DFT results

When a Ga dangling-bond site backed by three N and substituted with Zn, near the interface of SiO2 on the polar orientations of GaN (0.7 Å into the GaN from its (0001) gallium-face interface with SiO2 (interface 1)) is calculated with HSE06 (remark: one site in one model; shallow levels aren't counted), the charge state with the lowest formation energy at every Fermi level in the GaN gap is 0.00 e.